First-principles data

GdAu2ZnAl [Cmme]; PBE+U; volume 20.2 Å³/atom
AgCuF6 [P312]; DFT (LDA); volume 11.2 Å³/atom
Ba2FePtO6 [Fm-3m]; hybrid DFT (HSE06); calculated band gap 0.00 eV
TiNi7 [P-6m2]; EAM (force field); elastic constant C44 48.48 GPa; Poisson's ratio (Hill average) 0.311; longitudinal speed of sound in a polycrystal 5.440 km/s; transverse speed of sound in a polycrystal 2.849 km/s; elastic Debye temperature 418.5 K
MgGa2Te4 [I422], under 2 GPa; SevenNet-l3i5 (machine-learned potential); volume 28.3 Å³/atom
Zr5NiZn4 [P4/mmm], -0.8% (001) biaxial strain; MACE-MPA-0 (machine-learned potential); volume 18.1 Å³/atom
BaSbTe2F [P21/c]; HSE06+D3(BJ); calculated smallest direct gap 0.905 eV
HfSiGe2 [Amm2]; DFT-PBEsol; energy of formation 0.24 eV/atom
CuNb [Pm-3m]; LDA (VWN); calculated band gap 0.00 eV
GaAl5As6 [Pmm2], under biaxial strain of +2.4% in the (001) plane, other dimensions fixed; GFN1-xTB (tight binding); energy relative to the unstrained cell 10.54 meV/atom; mean in-plane stress, positive in tension 3.015 GPa
Pt5Zn3 [Pbam], in the Pt5Al3 lattice; hybrid DFT (HSE06); density of states within about 0.4 eV of the Fermi level 0.383 states/eV per atom
BaGe2O3 [C2/c], under 2 GPa; DFT-PBEsol; calculated band gap 1.45 eV
PtNiAl2 [Fm-3m]; EAM (force field); volume 13.8 Å³/atom
ordered MgSe0.125Te0.875 [Pmm2], uniaxially strained by +3% along [010]; SCAN; calculated band gap 2.69 eV
C2H8CdI2N4Se2 [P21/c], in the C2H8CdI2N4S2 lattice; HSE06+D3; mean distance to the nearest neighbour 1.401 Å; mean distance from the Se site to its first shell of neighbours 1.874 Å
TiNb6In [Amm2]; DFT (r2SCAN); volume 18.3 Å³/atom
Ta2Cr3Ru [R-3m]; r2SCAN+SOC; calculated band gap 0.00 eV
V7Ru [Im-3m]; HISS; volume 12.8 Å³/atom
Ba2UZnO6 [Fm-3m], +4.5% biaxial strain in the (001) plane, other dimensions held; DFT-PBEsol; lowest optical phonon at the zone centre (negative if imaginary) -76.61 cm⁻¹; mean electronic relative permittivity 4.806; long-wavelength refractive index (mean over directions) 2.192
AgInSn [P4mm], under 4 GPa; DFT (r2SCAN); volume 21.8 Å³/atom
La3Se2S [Immm]; DFT (r2SCAN); energy of formation -2.32 eV/atom
Ge2H4O2SSe [Pc], under 3 GPa; r2SCAN+D3(BJ)-ATM; hole mass (harmonic mean over directions) 1.030 m_e
ScBiO4 [Cmmm], under biaxial strain of +1% in the (010) plane, other dimensions fixed; evGW0@r2SCAN; calculated smallest direct gap 1.835 eV; median energy of the optical transitions 8.026 eV
ordered HfGa0.75Al0.25 [Pmm2]; DFT-PBEsol; elastic Debye temperature 315.1 K
VMn4Mo5 [P4/mmm]; hybrid DFT (HSE06); energy of formation 0.77 eV/atom
In3Te2 [R-3m], under 3 GPa; DFT-PBEsol; density of states within about 0.2 eV of the Fermi level 0.316 states/eV per atom
YTiPt6 [P4/mmm], shear strain of +3.38% between the [110] and [001] directions; DFT (r2SCAN); mean distance to the nearest neighbour 2.745 Å; shortest distance from Y to its first shell of neighbours 2.838 Å; longest distance from Y to its first shell of neighbours 2.967 Å
MnPdN2 [I-42d]; DFT (r2SCAN); volume 11.1 Å³/atom
NbSn2Te6 [C2/m]; rev-vdW-DF2 (remark: doubtful: it includes the strain energy of another functional's geometry); energy of formation -0.17 eV/atom
InGeBi [Pnma]; MACE-MPA-0 (machine-learned potential); volume 26.7 Å³/atom
Pb5CdSe3S3 [P4/mmm]; DFT (r2SCAN); mean electron mass 0.23 m_e
Zr2Ir2SnAl [P-6m2]; PET-OMAD-S (machine-learned potential); bulk modulus 162 GPa